{"formula": "cubic HgNb3", "sg": "Pm-3n, cubic", "xc": "DFT-HSE06", "mean atomic volume [Å³ per atom]": 18}
{"formula": "ZnAlSiN3", "sg": "P21", "xc": "HSEsol", "lowest optical-branch frequency at the BZ center (negative for an imaginary mode) [cm^-1]": 160.5}
{"formula": "Ge2SeTe", "sg": "I-42d", "xc": "DFT-PBEsol", "DOS near EF (about ±0.2 eV) [states/eV per atom]": 0.435}
{"formula": "tetragonal PbMgC4N4S4", "sg": "I-4, tetragonal", "case": "in the MgHgC4N4S4 lattice", "xc": "evGW@r2SCAN", "calculated band gap [eV]": 4.8}
{"formula": "monoclinic AgPdNi3", "sg": "C2/c, monoclinic", "xc": "BLYP", "remark": "doubtful: it includes the strain energy of another functional's geometry", "ΔE_mix vs. Immm Pd4Ag and Immm Ni4Ag [meV per atom]": 30.55}
{"formula": "NiAs-type niobium monosulfide", "xc": "AM05", "calculated band gap [eV]": 0.0}
{"formula": "orthorhombic NaK3Rb2Cs2S4", "sg": "Fmm2, orthorhombic", "xc": "DFT-PBEsol", "⟨ε∞⟩": 3.680, "static refractive index n(0) averaged over directions": 1.918}
{"formula": "monoclinic Zr3MgSr2N6", "sg": "C2/m, monoclinic", "xc": "DFT-r2SCAN", "D_calc [g/cm³]": 5.592, "mean nearest-neighbour distance [Å]": 2.305, "lattice constant a [Å]": 5.784, "unit-cell edge length b [Å]": 10.02, "c-axis length [Å]": 6.022, "lattice angle β of the conventional cell [°]": 108.6}